We ran r2SCAN with semicore states on an O atom (bonded to 4 In at 2.15 to 2.32 Å) in amorphous In-Ga-Zn oxide (In:Ga:Zn = 10:1:1) (defect-free, quenched sample 3) (remark: such values missed their lab check; a learned potential made the glass) and found that its C_Q (e²qQ/h) of ¹⁷O is -2.74 MHz.

When an O atom (bonded to 2 In and 1 Ga at 1.85 to 2.14 Å) (the lower in coupling of 2 such) in a-InGaZnO4 obtained at a quenching rate of 270 K ps⁻¹ (defect-free, quenched sample 5) is calculated with HSE06 on r2SCAN geometries (remark: such values missed their lab check; a learned potential made the glass), the C_Q (e²qQ/h) of ¹⁷O is 4.43 MHz.

When an O atom (of a hydroxyl; neighbours Zn at 1.94 Å (which has 4 O), Zn at 2.11 Å (4 O), In at 2.30 Å (6 O); H at 0.975 Å; 0.98 Å from the defect) at interstitial H (charge +1; as a hydroxyl; nearest metals Zn at 2.3 Å, Zn at 2.5 Å, Zn at 2.5 Å, In at 2.6 Å and In at 2.7 Å) in non-crystalline In–Ga–Zn oxide with [In]:[Ga]:[Zn] = 3:1:2 is calculated with LAK on r2SCAN geometries (remark: such values missed their lab check; a learned potential made the glass), the C_Q (e²qQ/h) of ¹⁷O is -5.73 MHz and the η (EFG) is 0.45.

We ran LAK on r2SCAN geometries on an O atom (bonded to 3 Ga; 3.04 Å from the defect) at an O vacancy holding one H (charge +1; as H on metal; the missing O was bonded to 3 Ga; nearest metals Ga at 1.8 Å, Ga at 1.9 Å, Ga at 2.4 Å, Ga at 3.3 Å and Ga at 3.6 Å) in Ga2O3 in the amorphous state (remark: such values missed their lab check; a learned potential made the glass) and found that its C_Q (e²qQ/h) of ¹⁷O is 5.79 MHz.